DFT results

Crystal, Space group, Functional, Result
Al2SnTe, I-42d, MACE-MPA-0 (machine-learned potential), elastic constant C44 21.44 GPa; highest zone-centre vibration of the computed cell 290.1 cm⁻¹; Poisson's ratio (Hill average) 0.334; longitudinal speed of sound in a polycrystal 4.102 km/s; transverse speed of sound in a polycrystal 2.050 km/s; elastic Debye temperature 218.5 K
K2Na2SeTe, P4mm, DFT-PBEsol, elastic constant C44 10.43 GPa; Poisson's ratio (Hill average) 0.267; longitudinal speed of sound in a polycrystal 3.439 km/s; transverse speed of sound in a polycrystal 1.939 km/s; elastic Debye temperature 204.2 K
Co2InTi2, P4/mbm, SevenNet-0 (machine-learned potential), elastic constant C44 35.15 GPa; Poisson's ratio (Hill average) 0.383; longitudinal speed of sound in a polycrystal 4.874 km/s; transverse speed of sound in a polycrystal 2.123 km/s; elastic Debye temperature 291.5 K
GaIn7Se8, R3m, PET-MAD-S 1.6+D3(BJ) (machine-learned potential), elastic constant C44 10.07 GPa; Poisson's ratio (Hill average) 0.271
IrNi2Rh, I-4m2, SevenNet-0 (machine-learned potential), elastic constant C44 105.5 GPa; Poisson's ratio (Hill average) 0.401; longitudinal speed of sound in a polycrystal 5.149 km/s; transverse speed of sound in a polycrystal 2.098 km/s; elastic Debye temperature 303.1 K
Ca2LuO6Sb, R-3, MACE-MPA-0 (machine-learned potential), elastic constant C44 74.68 GPa; Poisson's ratio (Hill average) 0.260; longitudinal speed of sound in a polycrystal 6.277 km/s; transverse speed of sound in a polycrystal 3.576 km/s; elastic Debye temperature 499.5 K
Ni3Ta2Zn, P6_3/mmc, SevenNet-0 (machine-learned potential), elastic constant C44 11.76 GPa; Poisson's ratio (Hill average) 0.423; longitudinal speed of sound in a polycrystal 4.223 km/s; transverse speed of sound in a polycrystal 1.542 km/s; elastic Debye temperature 219.2 K
CuK2P2Rb3, R-3m, DFT-r2SCAN, elastic constant C44 5.19 GPa; Poisson's ratio (Hill average) 0.297; longitudinal speed of sound in a polycrystal 3.303 km/s; transverse speed of sound in a polycrystal 1.775 km/s; elastic Debye temperature 188.2 K
TiIr2Ga, I4/mmm, PET-OMat-S (machine-learned potential), elastic constant C44 95.95 GPa; Poisson's ratio (Hill average) 0.329; longitudinal speed of sound in a polycrystal 4.898 km/s; transverse speed of sound in a polycrystal 2.473 km/s; elastic Debye temperature 337.5 K
Ba2VS4, I4/mmm, MACE-MPA-0 (machine-learned potential), elastic constant C44 24.46 GPa; Poisson's ratio (Hill average) 0.308; longitudinal speed of sound in a polycrystal 4.621 km/s; transverse speed of sound in a polycrystal 2.433 km/s; elastic Debye temperature 277.4 K
RuO2, P42/mnm, MACE-MPA-0 (machine-learned potential), elastic constant C44 82.88 GPa; Poisson's ratio (Hill average) 0.358
As2Ni4Sb2Zr3, I-42m, SevenNet-0 (machine-learned potential), elastic constant C44 37.73 GPa; highest zone-centre vibration of the computed cell 225.6 cm⁻¹; Poisson's ratio (Hill average) 0.335; longitudinal speed of sound in a polycrystal 4.979 km/s; transverse speed of sound in a polycrystal 2.481 km/s; elastic Debye temperature 309.2 K
Zr5MnSb2, I4/mcm, SevenNet-0 (machine-learned potential), elastic constant C44 23.50 GPa; Poisson's ratio (Hill average) 0.362; longitudinal speed of sound in a polycrystal 4.372 km/s; transverse speed of sound in a polycrystal 2.032 km/s; elastic Debye temperature 245.6 K
Al5Ni4Ta, P4/mmm, PET-OMat-S (machine-learned potential), elastic constant C44 119.1 GPa; Poisson's ratio (Hill average) 0.294; longitudinal speed of sound in a polycrystal 6.058 km/s; transverse speed of sound in a polycrystal 3.271 km/s; elastic Debye temperature 463.0 K
Ag5SbZn, P4/mmm, PET-OMat-S (machine-learned potential), elastic constant C44 30.80 GPa; Poisson's ratio (Hill average) 0.368
Cl3Fr2K, P-3m1, DFT-r2SCAN, elastic constant C44 12.18 GPa; Poisson's ratio (Hill average) 0.307; longitudinal speed of sound in a polycrystal 2.433 km/s; transverse speed of sound in a polycrystal 1.283 km/s; elastic Debye temperature 124.7 K
SiGe4C3, I-42m, PET-OMAD-S+D3(BJ) (machine-learned potential), elastic constant C44 132.9 GPa; energy of mixing from Si5C3 and Ge5C3 in the I-42m structure 71.75 meV/atom; Poisson's ratio (Hill average) 0.208; Vickers hardness (empirical estimate) 15.91 GPa; longitudinal speed of sound in a polycrystal 7.293 km/s; transverse speed of sound in a polycrystal 4.430 km/s
MgP2Zn2, P-3m1, MACE-MPA-0 (machine-learned potential), elastic constant C44 22.95 GPa; Poisson's ratio (Hill average) 0.328; longitudinal speed of sound in a polycrystal 5.375 km/s; transverse speed of sound in a polycrystal 2.723 km/s; elastic Debye temperature 347.3 K
Ga7N3SbAs3, R3, PET-OMAD-S (machine-learned potential), elastic constant C44 42.50 GPa; highest zone-centre vibration of the computed cell 533.5 cm⁻¹; energy of mixing from Ga7N3As4 and Ga7N3Sb4 in the R3 structure 12.17 meV/atom; Poisson's ratio (Hill average) 0.269; Vickers hardness (empirical estimate) 7.687 GPa; longitudinal speed of sound in a polycrystal 5.207 km/s
AsNZr2, P4/mmm, PET-OMat-S (machine-learned potential), elastic constant C44 58.32 GPa; Poisson's ratio (Hill average) 0.275; longitudinal speed of sound in a polycrystal 6.395 km/s; transverse speed of sound in a polycrystal 3.564 km/s; elastic Debye temperature 463.0 K
CNO2Sc4, I4/mmm, SevenNet-0 (machine-learned potential), elastic constant C44 80.63 GPa; Poisson's ratio (Hill average) 0.284; longitudinal speed of sound in a polycrystal 8.489 km/s; transverse speed of sound in a polycrystal 4.663 km/s; elastic Debye temperature 681.4 K
In3La3Rh2, P-62m, PET-OMat-S (machine-learned potential), elastic constant C44 24.73 GPa; Poisson's ratio (Hill average) 0.383; longitudinal speed of sound in a polycrystal 3.248 km/s; transverse speed of sound in a polycrystal 1.417 km/s; elastic Debye temperature 160.7 K
CuGe4Ni2, R-3m, SevenNet-0 (machine-learned potential), elastic constant C44 12.71 GPa; Poisson's ratio (Hill average) 0.433; longitudinal speed of sound in a polycrystal 4.057 km/s; transverse speed of sound in a polycrystal 1.390 km/s; elastic Debye temperature 189.7 K
Al3CuPd4, P4/mmm, DFT-PBEsol, elastic constant C44 93.59 GPa; Poisson's ratio (Hill average) 0.370; longitudinal speed of sound in a polycrystal 5.284 km/s; transverse speed of sound in a polycrystal 2.397 km/s; elastic Debye temperature 335.8 K
Ge2MgP4Zn, I-4, DFT-r2SCAN, elastic constant C44 57.30 GPa; highest zone-centre vibration of the computed cell 407.2 cm⁻¹; Poisson's ratio (Hill average) 0.266; longitudinal speed of sound in a polycrystal 6.181 km/s; transverse speed of sound in a polycrystal 3.487 km/s; elastic Debye temperature 418.6 K
Ag2Cu3Pt3, R-3m, PET-OMat-S (machine-learned potential), elastic constant C44 45.18 GPa; highest zone-centre vibration of the computed cell 231.6 cm⁻¹; energy of mixing from Pt5Cu3 and Ag5Cu3 in the R-3m structure 17.31 meV/atom; Poisson's ratio (Hill average) 0.349; longitudinal speed of sound in a polycrystal 4.068 km/s; transverse speed of sound in a polycrystal 1.960 km/s
AgCl5K4, I4, PET-MAD-S 1.6 (machine-learned potential), elastic constant C44 6.55 GPa; Poisson's ratio (Hill average) 0.290; longitudinal speed of sound in a polycrystal 3.714 km/s; transverse speed of sound in a polycrystal 2.020 km/s; elastic Debye temperature 218.4 K
BCo2ScSi, I4mm, PET-OMat-S (machine-learned potential), elastic constant C44 109.3 GPa; Poisson's ratio (Hill average) 0.253; longitudinal speed of sound in a polycrystal 7.495 km/s; transverse speed of sound in a polycrystal 4.310 km/s; elastic Debye temperature 625.6 K
AlMg3Sc4, P4/mmm, PET-MAD-S 1.6 (machine-learned potential), elastic constant C44 64.78 GPa; Poisson's ratio (Hill average) 0.226; longitudinal speed of sound in a polycrystal 6.339 km/s; transverse speed of sound in a polycrystal 3.773 km/s; elastic Debye temperature 442.5 K
CInNiRh2, P4/mmm, HSE03, elastic constant C44 39.79 GPa; Poisson's ratio (Hill average) 0.360; longitudinal speed of sound in a polycrystal 5.609 km/s; transverse speed of sound in a polycrystal 2.620 km/s; elastic Debye temperature 375.7 K
C6N6Na2Pt, P-31m, DFT-PBEsol, elastic constant C44 16.47 GPa; Poisson's ratio (Hill average) 0.304; longitudinal speed of sound in a polycrystal 3.536 km/s; transverse speed of sound in a polycrystal 1.878 km/s; elastic Debye temperature 242.6 K
N2WZr, P-6, PET-MAD-S 1.6 (machine-learned potential), elastic constant C44 169.2 GPa; highest zone-centre vibration of the computed cell 704.9 cm⁻¹; Poisson's ratio (Hill average) 0.274; longitudinal speed of sound in a polycrystal 6.722 km/s; transverse speed of sound in a polycrystal 3.749 km/s; elastic Debye temperature 546.3 K